Simulation summary

monoclinic HfO₂ (P2₁/c), cobalt on the hafnium site, spin-polarized, total moment 4 μB at charge state -1 and 3 μB at charge state -2 by HISS + one-dimensional multiphonon theory with HSE06 coupling (remark: the host also self-traps holes; from an extrapolated curve; other routes probably dominate; depends on where the coupling is taken; such values missed their lab check badly, and real capture can be far faster) -> direct multiphonon hole capture cross-section at 300 K, charge state -2 8.9e-19 cm²